First-principles data

Formula, System, Theory, Remark, Result
amorphous In-Ga-Zn-O (In:Ga:Zn = 1:1:2), "In atom (bonded to 6 O at 2.12 to 2.30 Å), defect-free, melt-quenched sample 6", LAK on r²SCAN geometries, "such values missed their lab check, which had only other elements; a learned potential made the glass", ¹¹⁵In quadrupole coupling C_Q (eQV_zz/h) -128 MHz
a 5-layer stack of WSe2 in AbA BaB CbC BaB AbA stacking, "sites lettered from the bottom, anions in capitals", rev-vdW-DF2 with spin-orbit coupling, not checked against measurements, "electrostatic potential offset of layer 2 relative to layer 1 (averaged over each layer's atoms, layers labelled from the bottom) 10.7 mV; electrostatic potential offset of layer 3 relative to layer 2 (averaged over each layer's atoms, layers labelled from the bottom) 50.7 mV; electrostatic potential offset of layer 4 relative to layer 3 (averaged over each layer's atoms, layers labelled from the bottom) -50.7 mV; electrostatic potential offset of layer 5 relative to layer 4 (averaged over each layer's atoms, layers labelled from the bottom) -10.7 mV"